crystal; functional; remark; result
rhombohedral SnSb2Te4(0001) on top of cubic BP(110); r2SCAN+rVV10; -; "work of interfacial separation 0.513 J m⁻²; shortest interfacial contact distance 2.29 angstrom; dipole potential step across the interface -0.742 eV"
Ir(111)/Sn-ended SrSnO3(010) (orthorhombic perovskite structure) interface; r2SCAN+rVV10; this method failed a lab check: a work of adhesion's change between two substrates; "work of separation (WoS) 2.13 J m⁻²; work of adhesion (limited to the metal's work of cohesion) 2.13 J m⁻²; angle of contact 106 °"
SiC(110) (F-43m) on top of tetragonal GeO2(110); r2SCAN+rVV10; -; "work of interfacial separation 1.05 J m⁻²; shortest interfacial contact distance 1.75 angstrom; dipole potential step across the interface -0.650 eV"
P4mm BaTiO3(100) on Pm-3m KZnF3(100); r2SCAN+rVV10; -; "work of interfacial separation 2.05 J m⁻²; shortest interfacial contact distance 1.97 angstrom; dipole potential step across the interface -2.51 eV"
P41212 Ti5Si4(001) on Fm-3m TiC(100); r2SCAN+rVV10; -; "work of interfacial separation 3.03 J m⁻²; shortest interfacial contact distance 1.85 angstrom; Φ(Ti5Si4) − Φ(TiC) -0.558 eV"
orthorhombic BaAg2(011) on top of tetragonal Cu2ZnGeTe4(100); r2SCAN+rVV10; this method failed a lab check: work of separation; work of interfacial separation 1.30 J m⁻²
hexagonal Hf(10-11) on top of monoclinic Cu6Sn5(110); r2SCAN+rVV10; -; "work of interfacial separation 3.11 J m⁻²; shortest interfacial contact distance 2.57 angstrom; Φ(Hf) − Φ(Cu6Sn5) -0.344 eV"
tetragonal MoO2(100) on top of monoclinic Ga2O3(100); r2SCAN+rVV10; this method failed a lab check: work of separation; work of interfacial separation 0.314 J m⁻²
hexagonal GaN(10-10) on top of cubic MgS(100); r2SCAN+rVV10; -; "work of interfacial separation 0.970 J m⁻²; shortest interfacial contact distance 2.13 angstrom; dipole potential step across the interface 0.490 eV"
monoclinic TaSe3(001) on top of cubic In2O3(100); r2SCAN+rVV10; this method failed a lab check: work of separation; work of interfacial separation 0.887 J m⁻²
Im-3m W(100) on R-3m BaGeF6(10-10); r2SCAN+rVV10; this method failed a lab check: work of separation; work of interfacial separation 0.696 J m⁻²
BL Al2Te3; r2SCAN+rVV10; this method failed a lab check: work of separation; interlayer separation energy 0.212 J m⁻²
cubic TiW(100) [bcc (100)] on top of cubic PbSe(100); r2SCAN+rVV10; this method failed a lab check: work of separation; work of interfacial separation 2.33 J m⁻²
rhombohedral Ti8C5(01-12) on top of tetragonal Hf3Te2(001); r2SCAN+rVV10; -; "work of interfacial separation 1.02 J m⁻²; shortest interfacial contact distance 2.79 angstrom; Φ(Ti8C5) − Φ(Hf3Te2) 0.0294 eV"
Ibam SiSe2(110) on Cmcm Sr2Ta2O7(010), fit 2; r2SCAN+rVV10; -; "work of interfacial separation 0.238 J m⁻²; shortest interfacial contact distance 2.95 angstrom; dipole potential step across the interface -0.480 eV"
cubic Cu(110) on top of trigonal GeO2(10-11); r2SCAN+rVV10; this method failed a lab check: work of separation; work of interfacial separation 1.64 J m⁻²
P21/c LaTaO4(100) on P-43m Cu3VSe4(110); r2SCAN+rVV10; -; "work of interfacial separation 0.788 J m⁻²; shortest interfacial contact distance 1.88 angstrom; dipole potential step across the interface -0.476 eV"
rhombohedral Bi2Se3(0001) on top of rhombohedral KYS2(0001); r2SCAN+rVV10; -; "work of interfacial separation 0.284 J m⁻²; shortest interfacial contact distance 3.44 angstrom; dipole potential step across the interface 2.19 eV"
rhombohedral Ni3Se2(10-11) on top of orthorhombic Ta5B6(111); r2SCAN+rVV10; -; "work of interfacial separation 2.71 J m⁻²; shortest interfacial contact distance 1.92 angstrom; Φ(Ni3Se2) − Φ(Ta5B6) 0.224 eV"
trigonal PdTe2(0001) on top of cubic Y2O3(110); r2SCAN+rVV10; this method failed a lab check: work of separation; work of interfacial separation 0.550 J m⁻²
orthorhombic P(010) on top of cubic SrCl2(111); r2SCAN+rVV10; -; "work of interfacial separation 0.234 J m⁻²; shortest interfacial contact distance 3.23 angstrom; dipole potential step across the interface 0.0604 eV"
P63/mmc Mg(0001) on P6/mmm ZrB2(10-11); r2SCAN+rVV10; -; "work of interfacial separation 2.13 J m⁻²; shortest interfacial contact distance 2.42 angstrom; Φ(Mg) − Φ(ZrB2) -0.294 eV"
monoclinic Cu2GeS3(010) on top of cubic SrZrO3(110); r2SCAN+rVV10; -; "work of interfacial separation 1.15 J m⁻²; shortest interfacial contact distance 1.79 angstrom; dipole potential step across the interface 1.33 eV"
cubic SnTe(100) on top of cubic PbSe(100); r2SCAN+rVV10; -; "work of interfacial separation 0.704 J m⁻²; shortest interfacial contact distance 3.03 angstrom; dipole potential step across the interface 0.315 eV"